* Hf$_3$ZrZn$_2$In$_5$ [Pm, #6]: DFT-PBEsol average volume per atom 20.0 Å³/atom
* gamma′-trinickel aluminide, nickel-site zinc, substituted fraction x = 1/24: DFT-HSE06 (remark: doubtful) substitution energy E$_{sub}$ 0.60 eV